Computed values

r²SCAN predicts that Zr2SiAsSe2 (P2_1/m, monoclinic) has an atomic volume of 19 Å^3/atom.
vdW-DF-cx predicts that As3Se2 (R-3m, rhombohedral) has a total magnetic moment per atom of 0.0 Bohr magnetons per atom.
r²SCAN+rVV10 predicts that Sr(NO3)2 (P21/m) (no spin) has a formation enthalpy of -1.2 eV per atom. In experiments on Sr(NO3)2 (Pa-3), the formation enthalpy is -975.9 kJ/mol (298 K).
r²SCAN predicts that NiCa4Ge3 (C2/m, monoclinic) has a bulk modulus K of 47 GPa.